Simulation summary

Ba₂AgTaO₆ in Fm-3m by HSE => theoretical bandgap energy 1.7 eV
PmSeCl in P2₁/m by HSE (remark: 4f levels left out) => theoretical bandgap energy 3.0 eV